Within optB88-vdW, CuTi4Al5 (P4/mmm) (+0.75% shear strain between [001] and [110]) is found to have a calculated band gap of 0.00 eV.

Ba₂ScMoO₆ (C2/m) (at the lattice parameters of Ca₂ScMoO₆) was studied in PBEsol+DMFT, where its calculated band gap equals 0.00 eV.

Within r2SCAN50, Ba₂SiO₄ (P2₁/m) (-3.6% biaxial strain parallel to (100), zero out-of-plane strain) is found to have a calculated band gap of 9.62 eV.

Within r2SCAN, Y₃AlTe₆ (R-3) is found to have a calculated band gap of 0.78 eV.